First-principles data

Crystal, Symmetry, System, Method, Remark, Result
Sb2Te3, "P-3m1, #164", "2D form, 2-layer", r²SCAN+D3(BJ), -, average nearest-neighbor distance 3.025 Å; thickness between the outermost atoms 17.97 Å; mean interlayer spacing ⟨d⟩ 10.60 Å
CaRu2O6, "P-31m, #162", -, SevenNet-0 (machine-learned potential), -, isotropic shear modulus μ (Hill approximation) 26.53 GPa; modulus of elasticity (Hill average) 72.70 GPa; elastic modulus C11 149.4 GPa; elastic modulus C12 103.2 GPa; elastic modulus C13 64.33 GPa; elastic modulus C33 107.7 GPa
Sb3Te2, "R-3m, #166", -, LDA, -, DOS within ~0.2 eV of E_F 0.547 states/eV per atom
BaNCOI, "Pnma, #62", "(0 0 1) surface plane, 17.7 Å thick", HSE, -, calculated direct band gap 4.988 eV
SrIn2SnO6, R3, "neutral In vacancy (site 2 of 2), 40-atom cell, from the pure elements", HSE, doubtful: it includes the strain energy of another functional's geometry, formation enthalpy 9.62 eV
Pb7SSe5Te, "Cm, #8", "neutral Pb vacancy (site 5 of 7), supercell size: 42 atoms, reference: pure elements", BEEF-vdW, doubtful: it includes the strain energy of another functional's geometry, formation enthalpy 2.13 eV
RbCo3O6, "C2/m, #12", "(0 1 0) surface plane, 16.8 Å thick", WC, -, net spin moment 0.28 μ_B/atom
Ga3NPSb, "Imm2, #44", "(1 0 0) surface plane, 5.5 Å thick", LDA, -, DOS within ~0.2 eV of E_F 0.207 states/eV per atom
Mg4PdAl, -, "(100) film, about 10 Å thick, with Ag for the outermost Mg", r²SCAN, -, electron work function 4.36 eV
BaFeO3, "Pm-3m, #221", "substitutional Rb impurity at the Ba site, 1 out of 7", GGA-PBEsol, -, lattice constant a 3.876 Å; mean dopant-site bond length (CN = 12) 2.774 Å; atomic volume change ΔΩ/Ω_0 -0.748 %
ZrTiPd, "P4/mmm, #123", "(1 0 1) surface plane, 12.2 Å thick", r²SCAN, -, electron work function 3.20 eV
LaAg2Zn, R-3m, "(11-20) surface, 11.4 Å film", GGA-PBEsol, -, surface energy γ 1.05 J m⁻²